isolated Ar atom on free-standing pristine single-layer 1H-WSe2
functional: transition-state theory on rev-vdW-DF2 on r²SCAN+rVV10 geometries
remark: not checked against measurements; bonds of the sheet break open; new bonds form within the sheet; assumes that the spin changes freely; rough, by a factor of ten or more; no tunnelling
log10 of the rate of crossing the barrier through the sheet in s⁻¹ (per opening, from the gas at 1 bar, 25 °C): -161.2
log10 of the rate of crossing the barrier through the sheet in s⁻¹ (per opening, from the gas at 1 bar, 400 °C): -68.1

one H atom on free-standing graphene with a divacancy rebuilt as three pentagons and three heptagons
functional: transition-state theory on RPBE-D3(0) on r²SCAN+rVV10 geometries
remark: not checked against measurements; bonds of the sheet break open; rough, by a factor of ten or more; no tunnelling
log10 of the rate of crossing the barrier through the sheet in s⁻¹ (from where it lands, 25 °C): -33.7
log10 of the rate of crossing the barrier through the sheet in s⁻¹ (from where it lands, 400 °C): -7.5

one C atom on free-standing monolayer 1H-MoS2 lacking two S atoms, one from each face and as near each other as possible
functional: transition-state theory on HSE06-D3(BJ) on r²SCAN+rVV10 geometries
remark: not checked against measurements; only between two bound sites, not for getting free; rough, by a factor of ten or more; no tunnelling
log10 of the rate of crossing the barrier through the sheet in s⁻¹ (from where it lands, 25 °C): 6.5
log10 of the rate of crossing the barrier through the sheet in s⁻¹ (from where it lands, 400 °C): 10.2

isolated Cl atom on free-standing pristine single-layer 1H-MoS2
functional: transition-state theory on HSE06-D3(BJ) on r²SCAN+rVV10 geometries
remark: not checked against measurements; bonds of the sheet break open; new bonds form within the sheet; the atom probably desorbs more easily than it passes; rough, by a factor of ten or more; no tunnelling
log10 of the rate of crossing the barrier through the sheet in s⁻¹ (from where it lands, 25 °C): -117.0
log10 of the rate of crossing the barrier through the sheet in s⁻¹ (from where it lands, 400 °C): -45.6

one H atom on free-standing monolayer h-BN with a Stone–Wales defect, the relaxed defect's two sides differ, and one is called the upper
functional: transition-state theory on HSE06-D3(BJ) on r²SCAN+rVV10 geometries
remark: not checked against measurements; the atom heals the defect; the atom probably desorbs more easily than it passes; rough, by a factor of ten or more; no tunnelling
log10 of the rate of crossing the barrier through the sheet in s⁻¹ (from where it lands from above, 25 °C): -13.2
log10 of the rate of crossing the barrier through the sheet in s⁻¹ (from where it lands from above, 400 °C): 1.6

one H atom on free-standing monolayer 1H-MoS2 with two S vacancies, one in each face and as close as they can be
functional: transition-state theory on RPBE-D3(0) on r²SCAN+rVV10 geometries
remark: not checked against measurements; only between two bound sites, not for getting free; leaving the opening costs more; rough, by a factor of ten or more; no tunnelling
log10 of the rate of crossing the barrier through the sheet in s⁻¹ (from where it lands, 25 °C): 6.1
log10 of the rate of crossing the barrier through the sheet in s⁻¹ (from where it lands, 400 °C): 10.0

one Br atom on free-standing graphene with a divacancy rebuilt as three pentagons and three heptagons
functional: transition-state theory on rev-vdW-DF2 on r²SCAN+rVV10 geometries
remark: not checked against measurements; bonds of the sheet break open; the atom probably desorbs more easily than it passes; rough, by a factor of ten or more; no tunnelling
log10 of the rate of crossing the barrier through the sheet in s⁻¹ (from where it lands, 25 °C): -133.0
log10 of the rate of crossing the barrier through the sheet in s⁻¹ (from where it lands, 400 °C): -52.6

one O2 molecule on free-standing graphene containing a divacancy with 4 O atoms substituted at its rim
functional: transition-state theory on HSE06-D3(BJ) on r²SCAN+rVV10 geometries
remark: not checked against measurements; rough, by a factor of ten or more; no tunnelling
log10 of the rate of crossing the barrier through the sheet in s⁻¹ (per opening, from the gas at 1 bar, 25 °C): -65.5
log10 of the rate of crossing the barrier through the sheet in s⁻¹ (per opening, from the gas at 1 bar, 400 °C): -26.7

isolated Ne atom on free-standing pristine single-layer 1H-MoTe2
functional: transition-state theory on r²SCAN+rVV10
remark: not checked against measurements; rough, by a factor of ten or more; no tunnelling
log10 of the rate of crossing the barrier through the sheet in s⁻¹ (per opening, from the gas at 1 bar, 25 °C): -87.0
log10 of the prefactor for crossing the barrier through the sheet in s⁻¹ (per opening, from the gas at 1 bar, 25 °C): 5.7
log10 of the rate of crossing the barrier through the sheet in s⁻¹ (per opening, from the gas at 1 bar, 400 °C): -35.1
log10 of the prefactor for crossing the barrier through the sheet in s⁻¹ (per opening, from the gas at 1 bar, 400 °C): 5.9

one Se atom on free-standing graphene with a six-carbon vacancy (one hexagon) functionalized with 6 H atoms, one per rim carbon
functional: transition-state theory on r²SCAN+rVV10
remark: not checked against measurements; the atom probably desorbs more easily than it passes; rough, by a factor of ten or more; no tunnelling
log10 of the rate of crossing the barrier through the sheet in s⁻¹ (from where it lands, 25 °C): -8.5
log10 of the prefactor for crossing the barrier through the sheet in s⁻¹ (from where it lands, 25 °C): 12.3
log10 of the rate of crossing the barrier through the sheet in s⁻¹ (from where it lands, 400 °C): 3.1
log10 of the prefactor for crossing the barrier through the sheet in s⁻¹ (from where it lands, 400 °C): 12.3